We ran PET-MAD-S 1.6 (machine-learned potential) on MoW2C3 (R32) and found that its bulk elastic modulus is 307 GPa. We ran PET-MAD-S 1.6 (machine-learned potential) on GaAlAsSb (R3m, #160) and found that its bulk elastic modulus is 59 GPa. We ran PET-OMat-S (machine-learned potential) on Cu3AgIn3Sn (Pmm2) and found that its bulk elastic modulus is 63 GPa. We ran MACE-MPA-0 (machine-learned potential) on PdNi4 (R-3m) and found that its bulk elastic modulus is 203 GPa. We ran DFT (PBEsol) on Li2ScBiS4 (C2/m, #12) and found that its bulk elastic modulus is 51 GPa. When YAl3PN3 (Cm) is calculated with MACE-MPA-0 (machine-learned potential), the bulk elastic modulus is 134 GPa. We ran PET-MAD-S 1.6 (machine-learned potential) on Ga7AlSbP2As5 (Pm, #6) and found that its bulk elastic modulus is 65 GPa. We ran PET-MAD-S 1.6 (machine-learned potential) on InGa2Al2As5 (R3m, #160) and found that its bulk elastic modulus is 63 GPa.